Computed values

Crystal & System & Theory & Remark & Result \\
\hline
clean (111) surface of silicon in its 2×2 adatom reconstruction & reaction Si2H6(g) → Si2H5* + H* (dissociative adsorption; Si2H5 goes to the Si rest atom and H to the Si adatom) at an adatom and the nearest rest atom (bare Si and bare Si), 1.54 nm² slab cell & HSE06-D3(BJ)//r²SCAN+rVV10 & r2SCAN+rVV10 missed its lab check on barriers; a lower path may exist & activation barrier (from the adsorbed state) 0.64 eV; transition-state energy (relative to the separated reactants) 0.07 eV; reverse barrier 2.46 eV; overall barrier (largest rise from any state to a later one) 0.64 eV \\
SiO2(101) surface in the α-cristobalite phase with a silanol number of 4.9 OH/nm² (single silanols) & etch step (*O)3TiF + HCl(g) → (*O)2TiClF···*OH (HCl adding across the Ti-O back bond; Ti in place of the reacting Si atom), periodic slab with a lateral area of 1.63 nm² & RPBE//r²SCAN+rVV10 & r2SCAN+rVV10 missed its lab check on barriers & activation barrier (from the adsorbed state) 0.73 eV; transition-state energy (relative to the separated reactants) 0.58 eV; reverse barrier 0.44 eV \\